Simulation summary

crystal	space group	system	theory	remark	result
Np2Se5	P42/nmc	Sb substituting for Se (4-fold site), 5% Sb	LDA	-	mean density of states in a window of roughly ±0.4 eV centred on E_F 1.933 states/eV per atom; spin polarization ratio near the Fermi energy 86.08 %; total spin moment per cell 25.05 Bohr magnetons; largest single-site spin moment (m_max) 3.233 Bohr magnetons
BaScV2O8	P-3m1	-	r²SCAN	doubtful	mean density of states in a window of roughly ±0.4 eV centred on E_F 0.529 states/eV per atom